Within r2SCAN + SOC + Boltzmann transport with a constant mean free path, NiGa5 (I4/mcm, no. 140) (structure optimized with r2SCAN) (remark: not checked against measurements) is found to have a transverse Lorentz-force magnetoresistance Δρ/ρ (mean over three axes, B × MFP = 100 T nm) of 3.9 %, a transverse Lorentz-force magnetoresistance Δρ/ρ (mean over three axes, B × MFP = 1000 T nm) of 110 %, an ordinary (orbital) longitudinal magnetoresistance averaged over three axes at a field–mean-free-path product of 100 T nm of 2.1 % and an ordinary (orbital) longitudinal magnetoresistance averaged over three axes at a field–mean-free-path product of 1000 T nm of 30 %.